{"compound": "RhCu5", "space_group": "Cmmm", "method": "vdW-DF-C09", "density of electronic states g(E) within roughly 0.2 eV on either side of the Fermi level [states/eV per atom]": 0.489}
{"compound": "Ag2Sn(1 0 0) slab", "space_group": "I4/mmm", "system": "film thickness 9.1 Å", "method": "DFT (LDA)", "density of electronic states g(E) within roughly 0.2 eV on either side of the Fermi level [states/eV per atom]": 0.340}
{"compound": "CrAl3", "space_group": "P63/mmc", "system": "(0001) surface, 6.8 Å film", "method": "DFT-HSE06", "density of electronic states g(E) within roughly 0.2 eV on either side of the Fermi level [states/eV per atom]": 0.311, "spin polarization ratio near the Fermi energy [%]": -36.24, "largest atomic spin magnetic moment [μ_B]": 3.702}
{"compound": "La2AgSi(0 1 0) slab", "space_group": "P21/m", "system": "film thickness 4.4 Å", "method": "DFT-r2SCAN", "density of electronic states g(E) within roughly 0.2 eV on either side of the Fermi level [states/eV per atom]": 0.630}